| Crystal | Case | Theory | Remark | Result |
|---|---|---|---|---|
| Br_Co in CoAl(110) (Al/Co-terminated, site depth 0.2 Å) | Br does not stay on-site when relaxed | rev-vdW-DF2 | this method missed its lab check on pure metals | substitution energy with Br referenced to HBr(g) − ½ H₂(g) and Co to ferromagnetic bulk Co -1.33 eV; E_seg (vs. equivalent site 4.1 Å deep, negative when this site is preferred) -6.77 eV |
| Ru/Si-terminated CsCl-type RuSi(110) with one Ru atom replaced by Ag at a depth of 0.2 Å | - | BEEF-vdW on rescaled rev-vdW-DF2 geometries | the same calculation in rev-vdW-DF2 missed its lab check on pure metals | reaction energy ΔE for host + Ag(s) → Ag-substituted host + Ru(s) 1.24 eV |
| Ta substituting for one Al atom in the first atomic layer of Al-terminated γ-TiAl(110) | (hkl) based on the 4-atom cell | RPBE on rescaled rev-vdW-DF2 geometries | the same calculation in rev-vdW-DF2 missed its lab check on pure metals | reaction energy ΔE for host + Ta(s) → Ta-substituted host + Al(s) 1.62 eV; E_seg (vs. equivalent site 5.5 Å deep, negative when this site is preferred) 0.61 eV |
| Si-terminated NbSi₂(10-12) slab with Hf substituted at one Si site 4.1 Å below the surface | - | BEEF-vdW on rescaled rev-vdW-DF2 geometries | the same calculation in rev-vdW-DF2 missed its lab check on pure metals | reaction energy ΔE for host + Hf(s) → Hf-substituted host + Si(s) 1.51 eV |
| stepped Mo(321) with one Mo atom at a depth of 0.7 Å replaced by C | C does not stay on-site when relaxed | rev-vdW-DF2 | this method missed its lab check on pure metals; metastable, as a structure with a displaced host atom lies lower | reaction energy for C substitution on the Mo site, consuming CH₄(g) and producing 2 H₂(g) and Mo(s) 2.12 eV; E_seg (vs. equivalent site 4.0 Å deep, negative when this site is preferred) -1.53 eV |
| Ru_Si defect in the topmost plane of the Si-terminated (110) surface of Mo₃Si | - | BEEF-vdW on rescaled rev-vdW-DF2 geometries | the same calculation in rev-vdW-DF2 missed its lab check on pure metals | reaction energy ΔE for host + Ru(s) → Ru-substituted host + Si(s) 2.16 eV; E_seg (vs. equivalent site 3.2 Å deep, negative when this site is preferred) 0.41 eV |
| Sb_Si in WSi₂(112) (tetragonal phase, Si termination, depth 2.5 Å) | - | rev-vdW-DF2 | this method missed its lab check on pure metals; metastable, as a structure with a displaced host atom lies lower | ΔE_sub (Sb from SbH₃(g) − 3/2 H₂(g), Si to Si(s)) 0.78 eV; E_seg (vs. equivalent site 4.4 Å deep, negative when this site is preferred) 0.24 eV |
| Si in place of one Ru atom in the top plane of the Al/Ru-terminated RuAl(110) surface | - | rev-vdW-DF2 | this method missed its lab check on pure metals | reaction energy ΔE for host + Si(s) → Si-substituted host + Ru(s) -0.78 eV; E_seg (vs. equivalent site 4.2 Å deep, negative when this site is preferred) -1.54 eV |
| F_Rh defect 3.7 Å below the Rh(100) surface | - | r2SCAN+rVV10 on rescaled rev-vdW-DF2 geometries | the same calculation in rev-vdW-DF2 missed its lab check on pure metals | incorporation energy of F in place of Rh (F supplied by gaseous HF minus ½ H₂, displaced atom going to crystalline Rh) 3.58 eV |
| In_Pd defect 4.5 Å below the Pd(111) surface | - | r2SCAN+rVV10 on rescaled rev-vdW-DF2 geometries | the same calculation in rev-vdW-DF2 missed its lab check on pure metals | ΔE_sub (In from InH₃(g) − 3/2 H₂(g), Pd to Pd(s)) -4.22 eV |
| one Ta atom filling a single Pt vacancy 1.0 Å beneath the Si-terminated (011) facet of PtSi | shortest axis b, longest axis c | r2SCAN+rVV10 on rescaled rev-vdW-DF2 geometries | the same calculation in rev-vdW-DF2 missed its lab check on pure metals | reaction energy ΔE for host + Ta(s) → Ta-substituted host + Pt(s) 1.60 eV; E_seg (vs. equivalent site 4.0 Å deep, negative when this site is preferred) 0.42 eV |
| Mo-site Si in amorphous MoN | arithmetic mean over sites | PBEsol on r2SCAN geometries | not checked against measurements; a learned potential made the glass | ΔE_sub, reference: bulk Si, bulk Mo 0.49 eV |
| substitutional Ge at the Ti site 4.7 Å below the Si-terminated C54-TiSi₂(111) surface | cell edges a₀ < b₀ < c₀ | rev-vdW-DF2 | this method missed its lab check on pure metals; the clean surface is partly reconstructed | reaction energy ΔE for host + Ge(s) → Ge-substituted host + Ti(s) 4.27 eV |
| N in place of one Co atom 0.1 Å below the Co/Si-terminated CoSi(100) surface | N relaxes off the site | RPBE on rescaled rev-vdW-DF2 geometries | the same calculation in rev-vdW-DF2 missed its lab check on pure metals; the clean slab may be magnetic | N-for-Co substitutional energy with μ(N) = E(NH₃, gas) − (3/2)E(H₂, gas) and μ(Co) = E(FM bulk Co) per atom 1.48 eV |
| Mn_Cu defect 2.1 Å below the Cu(111) surface | - | BEEF-vdW on rescaled rev-vdW-DF2 geometries | the same calculation in rev-vdW-DF2 missed its lab check on pure metals | E_sub (vs. free Mn atom and solid Cu) -2.95 eV; E_seg (vs. equivalent site 4.1 Å deep, negative when this site is preferred) 0.03 eV |
| S substituting for one Ir atom in the outermost plane of stepped Ir(211) | S does not stay on-site when relaxed | rev-vdW-DF2 | this method missed its lab check on pure metals | energy to replace one iridium atom with sulfur, using gaseous H₂S minus H₂ as the source and solid iridium as the sink -1.78 eV; E_seg (vs. equivalent site 4.6 Å deep, negative when this site is preferred) -4.18 eV |